DFT results

TiNi6Ga (P4/mmm) (on the lattice of CoNi6Ga) was studied in PBEsol+DMFT, where its largest screened d-shell local moment in the paramagnetic phase equals 0.110 μB, its instantaneous d-shell moment (maximum over sites) equals 1.603 μB and its m*/m_band equals 1.511. CrNi6Sb (P4/mmm) (ε_[110] = -0.8%, uniaxial) was studied in PBEsol+DMFT, where its largest screened d-shell local moment in the paramagnetic phase equals 2.507 μB and its instantaneous d-shell moment (maximum over sites) equals 3.051 μB. Within PBEsol+DMFT, NiPtSe2 (Pnnm) is found to have a largest screened d-shell local moment in the paramagnetic phase of 0.186 μB, an instantaneous d-shell moment (maximum over sites) of 1.034 μB and a m*/m_band of 1.366. VP4 (C2/c) (+1% (100) biaxial strain) was studied in PBEsol+DMFT, where its largest screened d-shell local moment in the paramagnetic phase equals 0.696 μB, its instantaneous d-shell moment (maximum over sites) equals 1.991 μB and its m*/m_band equals 1.722. NbCo2Si (Fm-3m) was studied in PBEsol+DMFT, where its largest screened d-shell local moment in the paramagnetic phase equals 0.529 μB, its instantaneous d-shell moment (maximum over sites) equals 1.685 μB and its m*/m_band equals 1.814. SrMnIrAs2 (F222) (+1.6% uniaxial strain along [001], other dimensions held) was studied in PBEsol+DMFT, where its largest screened d-shell local moment in the paramagnetic phase equals 2.512 μB and its instantaneous d-shell moment (maximum over sites) equals 2.962 μB. C4H24Cl2N8NiO8Se4 (P-1) (same cell size and shape as C4H24Cl2N8NiO8S4) was studied in PBEsol+DMFT, where its largest screened d-shell local moment in the paramagnetic phase equals 1.822 μB and its instantaneous d-shell moment (maximum over sites) equals 1.873 μB. Ta2V (I4/mmm) was studied in PBEsol+DMFT, where its largest screened d-shell local moment in the paramagnetic phase equals 0.462 μB, its instantaneous d-shell moment (maximum over sites) equals 1.890 μB and its m*/m_band equals 1.215.